| compound | symmetry | system | functional | remark | result |
|---|---|---|---|---|---|
| ZnInGaO4 | R3m | P on Ga's site, ordered model, charge +2, no free-carrier scattering, 1e20 defects/cm³ | r²SCAN + T-matrix and Boltzmann transport | this method missed its lab check on dopants that give free carriers; the defect's scattering is probably a little low; the real, disordered material conducts heat much less well | lattice thermal conductivity perpendicular to the c axis at 300 K 22.8 W m-1 K-1; κL ∥ c at 300 K 18.0 W m-1 K-1 |
| diamond (C) | - | Ca_C, -2 charge state, excluding phonon scattering by free carriers | HSE06 (partly with r²SCAN force constants) + T-matrix and Boltzmann transport | the same calculation in r2SCAN missed its lab check on dopants that give free carriers; rough, as it's largely extrapolated to long waves; from a small supercell, whose images affect the defect strongly | lattice thermal conductivity κL (300 K, 1e21 defects/cm³) 107 W m-1 K-1 |